Simulation summary

compound  symmetry  case  method  remark  result
sapphire (Al₂O₃)  -  point defect Sb_Al, charge +1, spin 1/2, about C3 symmetry, nucleus: Al with 6 O at 1.83 to 2.03 Å, 2.86 Å from the atom with the most spin  HSE06 hybrid DFT  this charge is never the stable one  e²qQ/h of ²⁷Al 4.79 MHz; η_EFG 0.00; Voronoi atomic spin population ρ -0.001 electrons
LiNbO₃  #161  LiNbO3-type structure, in shear on (11-20) along [1-100], other stresses relaxed  r2SCAN meta-GGA  -  Cauchy shear stress τ under 1.4% shear deformation 1.00 GPa; Cauchy shear stress τ under 3.5% shear deformation 2.48 GPa; Cauchy shear stress τ under 7% shear deformation 4.89 GPa; Cauchy shear stress τ under 10.5% shear deformation 7.01 GPa; Cauchy shear stress τ under 14% shear deformation 8.50 GPa; Cauchy shear stress τ under 15.8% shear deformation 8.97 GPa
adlayer of iPr-dad on Ni/Si-terminated NiSi(111)  -  1.54 nm² cell, iPr-dad: 1,4-diisopropyl-1,4-diazabutadiene  r2SCAN+rVV10//rev-vdW-DF2  not checked against measurements; the surface itself rearranges; a forced packing, past saturation  average E_ads at 3.2 adsorbates/nm², negative for exothermic adsorption -0.23 eV
InGaZnO₄ (amorphous, low density, 5.24 g/cm³)  -  O atom (bonded to 3 In; 3.42 Å from the defect) at an O vacancy (charge +2; the missing O was bonded to 1 In, 1 Ga and 1 Zn; nearest metals In at 2.5 Å, Zn at 2.7 Å, Ga at 2.8 Å, Zn at 3.0 Å and In at 3.1 Å)  r2SCAN meta-GGA  not checked against measurements; a learned potential made the glass; without the cell's charged background, about 0.2 eV higher per unit of positive charge; with the core hole its sign may differ  O 1s BE shift (initial state only) vs. mean O BE of the defect-free film -0.29 eV; initial-state O 1s core-level shift (CLS) from the same atom's binding energy in the pristine structure -0.10 eV